compound	symmetry	case	method	result
Re₂GaC	R3m, no. 160	-	optPBE-vdW	wavenumber of the lowest-lying optical phonon at the Brillouin zone centre (negative if imaginary) -48.26 1/cm
NbCo₄Al	F4̄3m, no. 216	+0.75% uniaxial strain parallel to [001]	HSE06	wavenumber of the lowest-lying optical phonon at the Brillouin zone centre (negative if imaginary) -38.36 1/cm
Cd3HgZn3Te7	R3m	-	PET-MAD-S 1.6 (machine-learned potential)	wavenumber of the lowest-lying optical phonon at the Brillouin zone centre (negative if imaginary) 16.87 1/cm
HfSSe	P3m1, no. 156	at p = 1 GPa	rVV10	wavenumber of the lowest-lying optical phonon at the Brillouin zone centre (negative if imaginary) 21.73 1/cm
KCuCl₂	I4̄2d, no. 122	biaxially strained by +1.5% in the (001) plane, cell otherwise fixed	r2SCAN	wavenumber of the lowest-lying optical phonon at the Brillouin zone centre (negative if imaginary) 41.31 1/cm; relative permittivity εr (electronic contribution, averaged over directions) 3.095; static refractive index n(0) averaged over directions 1.759
TaGe2	P6222	at 20 GPa	HSE12s	wavenumber of the lowest-lying optical phonon at the Brillouin zone centre (negative if imaginary) 78.69 1/cm
Zr₃S₃Se₂Te	P3m1, no. 156	-	r2SCAN+rVV10	wavenumber of the lowest-lying optical phonon at the Brillouin zone centre (negative if imaginary) 21.68 1/cm
Ba2CuZn	R3m	at 3 GPa	HSE06	wavenumber of the lowest-lying optical phonon at the Brillouin zone centre (negative if imaginary) 43.30 1/cm
stannite-type Cu₂HgGeS₄	-	-2.25% uniaxial strain parallel to [110]	LDA	wavenumber of the lowest-lying optical phonon at the Brillouin zone centre (negative if imaginary) 45.60 1/cm
NaZnP	P6₃/mmc, no. 194	-	HSE06	wavenumber of the lowest-lying optical phonon at the Brillouin zone centre (negative if imaginary) 63.12 1/cm
ordered Hg₀.₂Cd₀.₈S₀.₂Se₀.₈	R3m, no. 160	constrained to the HgZn₄SSe₄ lattice	r2SCAN	wavenumber of the lowest-lying optical phonon at the Brillouin zone centre (negative if imaginary) -32.51 1/cm
CsNaHgS2	I-4m2	-	PBEsol	wavenumber of the lowest-lying optical phonon at the Brillouin zone centre (negative if imaginary) 40.39 1/cm
Sr4Ir4CdInSi2	I4mm	-	PBEsol	wavenumber of the lowest-lying optical phonon at the Brillouin zone centre (negative if imaginary) 54.06 1/cm
HfZr3S3Se5	P3m1	-	MACE-MPA-0+D3(BJ) (machine-learned potential)	wavenumber of the lowest-lying optical phonon at the Brillouin zone centre (negative if imaginary) 14.42 1/cm
rhombohedral bismuth triselenide	R3̄m, no. 166	-1.2% uniaxial strain parallel to [112̄0]	GFN1-xTB (tight binding)	wavenumber of the lowest-lying optical phonon at the Brillouin zone centre (negative if imaginary) 46.14 1/cm
Sr₂Bi₂O₇	Imma, no. 74	-1% (010) biaxial strain	HSE06	wavenumber of the lowest-lying optical phonon at the Brillouin zone centre (negative if imaginary) 55.35 1/cm
Ca₄TeSI₂	P2/m, no. 10	-	HSE06	wavenumber of the lowest-lying optical phonon at the Brillouin zone centre (negative if imaginary) 52.45 1/cm
D022 TaAl3	I4/mmm	+2% biaxial strain in the (001) plane	r2SCAN	wavenumber of the lowest-lying optical phonon at the Brillouin zone centre (negative if imaginary) 160.3 1/cm
ordered Sn₀.₅GeSi₁.₅N₄	R3̄m, no. 166	-	LDA	wavenumber of the lowest-lying optical phonon at the Brillouin zone centre (negative if imaginary) 182.7 1/cm
CdAt₂	P4₂/nmc, no. 137	-	optB86b-vdW	wavenumber of the lowest-lying optical phonon at the Brillouin zone centre (negative if imaginary) 19.80 1/cm
K3Ag3Bi2	R-3m	-	r2SCAN+D3(BJ)	wavenumber of the lowest-lying optical phonon at the Brillouin zone centre (negative if imaginary) 48.96 1/cm
ordered Sn₀.₃Si₀.₇	I4̄m2, no. 119	-1% (001) biaxial strain	PBEsol	wavenumber of the lowest-lying optical phonon at the Brillouin zone centre (negative if imaginary) 26.71 1/cm
La2AgAuIn2Ga4	C2	+1.6% biaxial strain in the (001) plane, other dimensions held	PBEsol	wavenumber of the lowest-lying optical phonon at the Brillouin zone centre (negative if imaginary) 42.72 1/cm
Sc2YAlN4	P4mm	on the lattice of Sc2InAlN4	MACE-MPA-0 (machine-learned potential)	wavenumber of the lowest-lying optical phonon at the Brillouin zone centre (negative if imaginary) -222.0 1/cm